First-principles data

According to r²SCAN+rVV10, triclinic I4 O3 Tl2 [P-1, No. 2] has a density of 6.26 g/cm³, an energy above competing phases of 60 meV/atom and a cohesive energy of 2.56 eV/atom.

According to DFT-r2SCAN, Ta2WAlC2 [P63/mmc] has a density of 12.71 g/cm³, a cohesive energy of 7.41 eV/atom and a states at Fermi level of 0.469 per eV per atom.

At the DFT-r2SCAN level, SrWO4 [P4/nbm] shows a density of 6.38 g/cm³ and a cohesive energy of 6.37 eV/atom. In experiments on SrWO4 (tetragonal, I41/a), the density is 6.372 g/cm³ (X-ray).

According to r²SCAN+rVV10, tetragonal lithium orthoniobate [I-42m, No. 121] has a density of 3.30 g/cm³ and a cohesive energy of 5.48 eV/atom.

According to DFT-r2SCAN, monoclinic sodium orthoantimonate [P2/c, No. 13] has a density of 4.36 g/cm³, an energy above competing phases of -95 meV/atom and a cohesive energy of 3.97 eV/atom.

At the DFT-r2SCAN level, antifluorite lithium sulfide [Fm-3m, No. 225] shows a density of 1.66 g/cm³ and a cohesive energy of 3.55 eV/atom. In the lab, it shows a density of 1.66 g/cm³ (given as specific gravity) and a cohesive energy of 3.59 eV per atom (heats of formation).

At the DFT-r2SCAN level, triclinic As6 Cs1 K2 P5 [P1, No. 1] shows a density of 3.06 g/cm³, an energy above competing phases of 43 meV/atom and a cohesive energy of 2.95 eV/atom.

At the rev-vdW-DF2 level, monoclinic F5 I2 O1 Ta1 [Cm, No. 8] shows a density of 4.57 g/cm³ and an energy above competing phases of 113 meV/atom.

According to r²SCAN+rVV10, trigonal Br6 Cu1 Rb2 Rh1 [P-3m1, No. 164] has a density of 4.82 g/cm³, an energy above competing phases of 19 meV/atom and a cohesive energy of 3.15 eV/atom.

According to DFT-PBE, Y5Ge3 [P63/mcm] has a density of 5.44 g/cm³, an energy above competing phases of -56 meV/atom, a cohesive energy of 4.86 eV/atom and a states at Fermi level of 0.54 per eV per atom. As measured, it has a density of 5.4 g/cm³ (hexagonal).

At the DFT-r2SCAN level, SrNbO3 [Pnma] shows a density of 5.80 g/cm³, an energy above competing phases of -1 meV/atom, a cohesive energy of 6.45 eV/atom and a states at Fermi level of 0.26 per eV per atom.

At the DFT-r2SCAN level, trigonal C3 Sn1 Ti4 [P3m1, No. 156] shows a density of 5.75 g/cm³, an energy above competing phases of 12 meV/atom, a cohesive energy of 6.51 eV/atom and a states at Fermi level of 0.22 per eV per atom.

According to r²SCAN+rVV10, hexagonal Au5 Rb1 [P6/mmm, No. 191] has a density of 13.78 g/cm³, an energy above competing phases of -39 meV/atom, a cohesive energy of 3.50 eV/atom and a states at Fermi level of 0.21 per eV per atom.

According to rev-vdW-DF2, tetragonal Al1 I2 Pd5 [I4/mmm, No. 139] has a density of 8.32 g/cm³, an energy above competing phases of 1 meV/atom and a states at Fermi level of 0.38 per eV per atom. Experiment gives Al1 I2 Pd5 (I4/mmm) a density of 8.405 g/cm³ (single crystal, X-ray density, X-ray diffraction).

According to rev-vdW-DF2, trigonal Br1 F1 Pd1 [P3m1, No. 156] has a density of 5.51 g/cm³ and an energy above competing phases of -14 meV/atom.

At the r²SCAN+rVV10 level, double perovskite cesium sodium lanthanum chloride shows a density of 3.28 g/cm³, an energy above competing phases of 17 meV/atom and a cohesive energy of 4.01 eV/atom. Measurements on Cs2NaLaCl6 (elpasolite, Fm-3m) find a density of 3.26 g/cm³ (single crystal, Ce-doped).